Calculated properties

## GaAl₂PSb₂ [P3m1, trigonal], (0001) biaxial strain, ε = +2.4%
PBEsol results
E_strained − E_unstrained: 10.59 meV/atom
⟨σ∥⟩ (tension positive): 2.652 GPa

## HfO₂ [P4₂/nmc, tetragonal], (110) biaxial strain, ε∥ = +3%, ε⊥ = 0
HSE06 results
computed bandgap: 6.33 eV
measured: unstrained HfO2 (monoclinic, P21/c): band gap = 5.7 eV

## tetragonal AgGaS₂
r2SCAN results
E_form: -0.65 eV per atom
measured: formation enthalpy = -302.8 kJ/mol (298 K, EMF)

## InAl4P4N [R3m]
HSE06 results
computed bandgap: 0.50 eV

## Mg₂ZnO₃ [Cc, monoclinic], (001) biaxial strain, ε = +1.2%
HSE06 results
computed bandgap: 4.03 eV

## AgTlInAlF6 [F-43m]
AM05 results
remark: doubtful: the cell and its end members may not have kept one structure
formation energy referenced to the Fm3̄m phases of AgTl₂AlF₆ and AgIn₂AlF₆: -0.063 meV/atom

## Cu₂IrHg [P4/mmm, tetragonal]
PET-OMAD-S (machine-learned potential) results
elastic stiffness c44: 82.30 GPa
Hill-averaged Poisson ratio: 0.350
polycrystalline longitudinal sound velocity: 4.112 km/s
transverse acoustic velocity vT in polycrystalline form: 1.973 km/s
elastic-constant Debye temperature TD: 273.8 K

## AlPdAu₆ [I4/mmm, tetragonal]
LDA results
DOS within ~0.2 eV of EF: 0.305 states/eV per atom

## CsRbKIrBr₆ [F4̄3m, cubic]
PET-OMAD-S (machine-learned potential) results
E_form: -1.26 eV per atom

## Hf₂RuN [Immm, orthorhombic]
PBEsol results
E_form: -0.68 eV per atom

## ordered In₀.₅Al₀.₅P₀.₇₅As₀.₂₅ [P3m1, trigonal], in the Ga₂Al₂P₃As lattice
PBEsol results
lowest q = 0 optical phonon frequency ν_opt (minus sign if imaginary): 28.27 1/cm
average electronic part of the relative permittivity: 9.535
direction-averaged n(0): 3.088

## Sr₂CdO₃ [I4/mmm, tetragonal]
PBEsol results
remark: without LO-TO splitting
maximum zone-center phonon frequency (no LO-TO splitting): 482 1/cm

## Sn2Bi2STe4 [P-3m1]
rVV10 results
elastic stiffness c33: 47.73 GPa
elastic stiffness c44: 28.77 GPa
Hill-averaged Poisson ratio: 0.257

## CaLaPdZn₂ [Imm2, orthorhombic]
PBEsol results
E_form: -0.46 eV per atom

## Zr3Mg [Pmmm]
PBEsol results
remark: without LO-TO splitting
maximum zone-center phonon frequency (no LO-TO splitting): 258 1/cm

## Au3SnBi2 [Fmmm]
r2SCAN results
lattice parameter a: 5.854 angstrom
length of lattice vector b: 5.848 angstrom
unit cell dimension c: 17.39 angstrom
density: 12.58 g/cm^3
average distance from each atom to its closest neighbor: 2.854 angstrom
average nearest-neighbor distance around Bi (CN = 6): 2.930 angstrom

## YPtAu₂ [I4/mmm, tetragonal]
PBEsol results
lowest q = 0 optical phonon frequency ν_opt (minus sign if imaginary): 77.91 1/cm

## ordered Hg₀.₂₅Zn₀.₇₅S₀.₇₅Se₀.₂₅ [P3m1, trigonal]
Stillinger-Weber (force field) results
volume: 21.9 Å^3/atom

## MgPbSi2Sb4 [I-4]
PBEsol results
E_form: 0.14 eV per atom

## A15 V₃Sn [Pm3̄n, cubic], (001) biaxial strain, ε∥ = +1%, ε⊥ = 0
PBEsol results
lowest q = 0 optical phonon frequency ν_opt (minus sign if imaginary): 86.98 1/cm

## ordered Ge₀.₂Si₀.₈C [Cm, monoclinic]
PBEsol results
DOS within ~0.2 eV of EF: 0.123 states/eV per atom

## L12 Ni₃Ge
HSE06 results
remark: without LO-TO splitting
maximum zone-center phonon frequency (no LO-TO splitting): 298 1/cm

## YAuOSe [P4/nmm, tetragonal]
MS-PBEl results
E_form: -1.82 eV per atom

## C49 HfSi₂, under an applied pressure of 16 GPa
PBEsol results
DOS within ~0.2 eV of EF: 0.184 states/eV per atom

## Ti₂TaMo₃ [Cmmm, orthorhombic], [100] axis strained uniaxially by +2%
r2SCAN+SOC results
DOS within ~0.2 eV of EF: 1.397 states/eV per atom
E_strained − E_unstrained: 1.066 meV/atom
uniaxial stress (+ tensile, − compressive): 1.309 GPa

## Zn4SnSb [P4/mmm]
MACE-MPA-0 (machine-learned potential) results
K0: 54 GPa

## InGeO₃ [P3̄1m, trigonal]
HSE06+D3(BJ) results
computed direct band gap: 3.151 eV

## SrNi₂As₂ [I4/mmm, tetragonal]
r2SCAN results
volume: 18.2 Å^3/atom

## Ba₂AlBiO₆ [Fm3̄m, cubic]
PBEsol results
lowest q = 0 optical phonon frequency ν_opt (minus sign if imaginary): 80.15 1/cm

## orthorhombic NiGe [Pnma, orthorhombic], (010) biaxial strain, ε = -0.8%
r2SCAN results
maximum distance from Ge to its first-shell neighbors: 2.479 angstrom
out-of-plane strain ε⊥ for the (010) orientation: 0.941 %

## ordered GeS₀.₅Te₀.₅ [R3m, rhombohedral], under an applied pressure of 2 GPa
r2SCAN0 results
computed bandgap: 1.26 eV

## MgP₂O₆ [P3̄1m, trigonal]
HSE12s results
computed bandgap: 8.82 eV